Computed values

With r2SCAN, we obtain for orthorhombic Ga$_{3}$MgBa (space group Cmcm) a plasma frequency of 3.34 eV, a rms Fermi velocity of 4.96 ×10⁵ m/s, a resistivity times mean free path of 22.9 ×10⁻¹⁶ Ω m², a lowest plasma frequency of 2.61 eV, a highest plasma frequency of 4.26 eV and a resistivity times mean free path along best axis of 14.4 ×10⁻¹⁶ Ω m².

With r2SCAN, we obtain for tetragonal Ru$_{4}$Mg$_{4}$Y$_{5}$ (space group I4/m) an interband ε2 (0.5 eV) of 67, an interband ε2 (0.75 eV) of 49, an interband ε2 (1 eV) of 37, an interband ε2 (1.25 eV) of 33, an interband ε2 (1.5 eV) of 37 and an interband ε2 (2 eV) of 23.

With r²SCAN + spin-orbit coupling, we obtain for trigonal Cu$_{5}$LiBr$_{6}$ (space group P3m1) a valence spin splitting of 0.00 meV and a conduction spin splitting of 0.00 meV.

With r²SCAN+rVV10, we obtain for MgCl2·12H2O (space group P21/c) an electron mass (at 2° from a) of 0.53 m_e, an electron mass (along b) of 0.54 m_e and an electron mass (at 2° from the normal to the ab plane) of 0.55 m_e.

With HSE06, we obtain for K2AlHF4 (space group P4/mmm) a calculated band gap of 7.43 eV.

With r2SCAN, we obtain for rhombohedral Tc$_{3}$LaO$_{12}$ (space group R3c) a hole mass (in the ab plane) of 19 m_e.

Calculations on the 119Sn Mössbauer parameters of monoclinic Sn$_{2}$Au$_{2}$La$_{3}$ (space group C2/m) with r2SCAN yield an isomer shift against CaSnO3 or SnO2 (Sn) of 1.95 mm/s, a quadrupole splitting (Sn) of -1.36 mm/s, a field gradient Vzz (Sn) of 15.3 ×10²¹ V/m² and a field gradient's asymmetry (Sn) of 0.67.

Calculations on tetragonal Pt$_{6}$VZr (space group P4/mmm) with r2SCAN yield a formation energy of -0.80 eV per atom.

Calculations on tetragonal PtCaBa$_{3}$ (space group P4$_{1}$) with r2SCAN yield a formation energy of -0.42 eV per atom.

With HSE06, we obtain for Hg3Se2S (space group Cc) a calculated band gap with spin-orbit coupling of 0.00 eV.

Calculations on hexagonal InNiTh (space group P$\bar{6}$2m) with r2SCAN yield a nearest neighbours (Ni–In) of 2.73 Å and a nearest neighbours (Th–Ni) of 3.02 Å.

Calculations on tetragonal AlInZnTe$_{4}$ (space group I$\bar{4}$) with r²SCAN+rVV10 yield an electron mass (in the ab plane) of 0.36 m_e and an electron mass (along c) of 0.28 m_e.

Calculations on monoclinic NpCrLa$_{2}$S$_{6}$ (space group P2$_{1}$/c) with r2SCAN yield a volume of 23.4 Å³ per atom.

With r²SCAN+rVV10, we obtain for monoclinic PaTl$_{2}$RbSe$_{4}$ (space group P2/m) a distance to the next valence band of 0.81 eV.

With r²SCAN+U, we obtain for Ce3ZrO7 (space group Cmcm) a magnetic moment of 0.18 μB per atom.

With r²SCAN+rVV10, we obtain for monoclinic Ga$_{2}$MgBa$_{2}$As$_{4}$ (space group C2/m) an electron mass (along b) of 0.16 m_e, an electron mass (at 28° from the normal to the ab plane) of 0.39 m_e and an electron mass (at 7° from [10−1]) of 2.9 m_e.

Calculations on orthorhombic Zn$_{2}$PdSrGe (space group Imm2) with r2SCAN yield a mean Bader basin volume (Sr) of 18.8 Å³, a mean Bader basin volume (Pd) of 22.5 Å³, a mean Bader basin volume (Zn) of 17.8 Å³ and a mean Bader basin volume (Ge) of 22.6 Å³.

With r²SCAN shifted to the HSE06 gap, we obtain for monoclinic ZnBaAs$_{2}$O$_{7}$ (space group P2$_{1}$/c) a refractive index at 589 nm (nearly perpendicular to the ab plane) of 1.75, a refractive index at 589 nm (along b) of 1.76 and a refractive index at 589 nm (at 8° from a) of 1.77.

Calculations on monoclinic Li$_{4}$GeIrO$_{6}$ (space group C2) with r2SCAN yield an electrons per atom (filled shells, O 2p) of 5.1 and a band centre from the valence band top (filled shells, O 2p) of -4.16 eV.

With r²SCAN shifted to the HSE06 gap, we obtain for tetragonal BiTlRb$_{2}$O$_{4}$ (space group I$\bar{4}$) a refractive index at 589 nm (across c) of 2.66 and a refractive index at 589 nm (along c) of 2.53.

Calculations on tetragonal Ga$_{4}$Pt$_{3}$NiY$_{2}$ (space group P$\bar{4}$m2) with r2SCAN yield a magnetic moment of 0.00 μB per atom.

With r2SCAN, we obtain for Ru2Rh (space group C2/m) a volume of 13.6 Å³ per atom.

Calculations on monoclinic PdLi$_{4}$GeO$_{6}$ (space group C2) with r²SCAN shifted to the HSE06 gap yield an onset of direct absorption at 1 per μm of 3.98 eV, a calculated onset above band gap of 0.27 eV, an onset of direct absorption at 10 per μm of 4.06 eV, a direct absorption at 589 nm of 0.00 per μm and an efficiency of an ideal solar cell 0.5 μm thick by direct absorption of 0.0 %.

With r2SCAN, we obtain for rhombohedral AgCu$_{2}$RhSc$_{4}$ (space group R$\bar{3}$m) a volume of 17.6 Å³ per atom.